Computed values

GGA-PBEsol gives a sheet of MoTe2 an electron affinity of 3.73 eV.
r²SCAN gives a nanosheet of NiO8Cl2 an electron affinity of 5.63 eV.
GGA-PBE gives a nanosheet of Bi2InSbTe6 (remark: doubtful) an electron affinity of 4.56 eV.
LDA gives a nanosheet of Mo3S4Se2 (in-plane strain: +0.5%, biaxial) (remark: doubtful) an electron affinity of 4.51 eV.
HSE06@PBE gives a nanosheet of indium aluminum gallium selenide (In3Al2GaSe6) (+0.75% uniaxial strain along the shortest lattice vector) (remark: doubtful) an electron affinity of 4.27 eV.
GGA-PBEsol predicts that a nanosheet of ordered AsOCl0.5Br0.5 has an electron affinity of 4.21 eV.
GGA-PBE predicts that a sheet of In8Te4Se3S (+3% biaxial strain in its plane) (remark: doubtful) has an electron affinity of 4.53 eV.
GGA-PBEsol gives a nanosheet of tin selenide (SnSe) (in-plane strain: +1.2%, biaxial) an electron affinity of 3.58 eV.
GGA-PBEsol gives a sheet of W2Mo2S7Se (+0.5% biaxial strain in its plane) (remark: doubtful) an electron affinity of 4.08 eV.
LDA predicts that a nanosheet of Hf2SnS3Se3 (remark: doubtful) has an electron affinity of 5.59 eV.
GGA-PBE gives a nanosheet of BiSbSeTe2 (remark: doubtful) an electron affinity of 4.50 eV.
GGA-PBEsol gives a nanosheet of cesium fluoride (CsF) an electron affinity of 0.70 eV.